{"formula": "titanium disilicide (TiSi₂)", "sg": "Fddd", "case": "freestanding nanowire (growth direction [010], diameter 0.95 nm), a shortest and c longest, Ti₁₄Si₂₈ per period, 42 atoms in total", "xc": "RPBE on rescaled r²SCAN geometries", "remark": "partly reconstructed from the ideal cut", "N(E_F) [states/(eV atom)]": 0.565}
{"formula": "short-circuited metal-ferroelectric-metal capacitor of P4mm KNbO₃(001) with IrO₂-terminated SrIrO₃(001) as the metal", "case": "single-domain KO-terminated slab, 17 cation layers thick, cubic perovskite SrIrO₃ constrained to the slab's in-plane lattice, abrupt contacts", "xc": "r²SCAN+rVV10", "remark": "this method missed its lab check; sensitive to spin; includes any change in the interface's bonding", "electron barrier change ΔΦ_n upon polarization switching (away from the electrode minus toward it) [eV]": 0.89, "switching-induced shift of the electron injection barrier, extrapolated to a thick film (P away from minus toward the electrode) [eV]": 1.71, "effective interfacial screening length [Å]": 0.200}
{"formula": "wurtzite ZnO with 16.7% Ca on the cation sublattice", "case": "zero external stress, random alloy modelled by one Zn₄₀Ca₈O₄₈ SQS, no domain walls", "xc": "LDA", "remark": "the same calculation in r2SCAN+rVV10 missed its lab check", "piezoelectric charge coefficient (d33) [pm/V]": 23.9, "piezoelectric charge coefficient (d31) [pm/V]": -10.7, "piezoelectric charge coefficient (d15) [pm/V]": -13.6, "d33,f piezo coefficient of a clamped thin film (c-axis direction) [pm/V]": 9.35}
{"formula": "gas-phase reaction Ca(NEt2)2 → CaH(NEt2) + EtN=CHMe", "xc": "ωB97M(2)//PBE0-D3(BJ)", "remark": "not checked against measurements", "enthalpy change of the reaction at 298 K [kJ/mol]": 157.4}